Within GGA-PBEsol, TiWO4 (space group Cmmm) (remark: without LO-TO splitting) is found to have a highest Γ-point phonon frequency of 689 cm⁻¹.
AlBiO3 (space group P6_3/mmc) was studied in PET-OMat-S (machine-learned potential) (remark: without LO-TO splitting), where its highest Γ-point phonon frequency equals 802 cm⁻¹.
Zn3CdS4 (space group P3m1) was studied in DFT-LDA (remark: without LO-TO splitting), where its highest Γ-point phonon frequency equals 371 cm⁻¹.
ZnHgSeTe (space group R3m) (+1.2% biaxial strain in the (0001) plane) was studied in Stillinger-Weber (force field) (remark: without LO-TO splitting), where its highest Γ-point phonon frequency equals 288 cm⁻¹.